First-principles data

Ra2CeRuO6 (Fm-3m, No. 225)
functional: HSE06
computed smallest direct band-gap energy E_g,dir: 1.88 eV